Calculated properties

- Ta<sub>2</sub>BaKO<sub>6</sub> (Fm-3m), neutral N in an interstitial position, cell size N<sub>atoms</sub> = 30: r2SCAN+SOC density of states within about 0.4 eV of the Fermi energy 0.147 states/eV per atom
- indium bismuthide (InBi), (010) thin film, approximately 8 Å thick, indexed in the unit cell of the ordered structure: TASK (remark: doubtful: the run may have ended in a false, metastable or unconverged electronic or spin state) electron work function 4.00 eV